| Crystal | System | Method | Remark | Result |
|---|---|---|---|---|
| Si0.5Ge0.5(100)-(2×1) surface, each dimer atom capped by one H | etch step (*Si)2(*SiH)GeH + HF(g) → (*Si)(*SiH)GeHF + *SiH (HF breaking the Ge-Si back bond), Ge site with initial d(Ge–H) = 1.54 Å and d(Ge–Si) = 2.40, 2.41, 2.44 Å, 1.22 nm² supercell | r2SCAN+rVV10 | this method missed its lab check on barriers; a lower path may exist; one random arrangement of the alloy | ΔE‡ relative to the adsorbed state 1.84 eV; apparent activation barrier relative to the separated reactants 1.61 eV; E_b,rev 1.35 eV; overall energy barrier (largest energy rise from any state to any later state) 1.84 eV |
| low-density non-crystalline InGaZnO4 (mass density 5.53 g/cm³) | H atom (neighbours Ga at 1.61 Å (which has 3 O), In at 1.96 Å (4 O); nearest O at 2.59 and 2.63 Å) at an O vacancy holding one H (charge 0; as H on metal; the missing O was bonded to 1 In and 2 Ga; nearest metals Ga at 1.6 Å, In at 2.1 Å, Ga at 2.4 Å, In at 3.5 Å and Zn at 3.5 Å) | LAK on r2SCAN geometries | a learned potential made the glass; this form is never the stable one in HSE06 | atomic s spin population ρ_s in the PAW sphere 0.001 electrons |
| reaction Mo(PhEt)2(g) + 1/4 (CH3)3CNH2(g) → Mo(s) + 11/2 CH3CCH(g) + 1/4 CH3CN(g) | PhEt: ethylbenzene | ωB97M(2) with measured sublimation enthalpies | the same calculation in ωB97M-V missed its lab check | Δ_rH(298 K) 9.60 eV |
| Ru(0001) under a methylated silica monolayer that faces it with 4 hydroxyl groups per Si8O12 cell | mimicking a low-k dielectric surface | RPA | not checked against measurements; an idealized interface; sensitive to the k-points | work of adhesion 0.215 J m-2 |